Computed values

3R-MoTe2 [R3m, No. 160], 2D sheet, 3 layers | HSE06@PBE (remark: doubtful) | VBM depth below vacuum 4.95 eV; vs measured: MoTe2 (P63/mmc): ionisation energy 4.9 eV ((0001) face, photoemission)
LaYSc2O6 [Pmn21, No. 31] | SevenNet-0 (machine-learned potential) | bulk modulus B_0 152 GPa